Simulation summary

When a B atom occupying a Ge lattice site (B_{Ge}) in cubic Ge3P4 (space group P-43m, No. 215) (sublattice concentration 1/24) is calculated with DFT (PBEsol), the substitution energy is 0.61 eV.
We ran r2SCAN meta-GGA on a neutral vacant Cu site (Va_{Cu}) in tetragonal Al3CuNi4 (space group P4/mmm, No. 123) (32-atom supercell) and found that its density of states within about 0.4 eV of the Fermi level is 0.469 states/eV per atom.
When the neutral Y self-interstitial (Y_{i}) in tetragonal InSn5Y8 (space group I-4, No. 82) (relative to the pure elements, supercell of 28 atoms) is calculated with DFT (PBEsol), the formation energy is 2.37 eV.
When orthorhombic GeLaPd3 (space group Imma, No. 74) is calculated with SOGGA, the density of states within about 0.4 eV of the Fermi level is 0.505 states/eV per atom.